Computed values

Within hybrid DFT (HSE06), Ni on C's site in C (space group Fd-3m) (charge -1, spin 3/2, about Td symmetry, nucleus: Ni with 4 C at 1.77 Å, part of the defect and with the most spin) (remark: transition-metal guests' couplings missed their lab check; the orbital term is left out, and may be large) is found to have a ⁶¹Ni anisotropic hyperfine interaction constant b (A_∥ = a + 2b) of 0.00 MHz.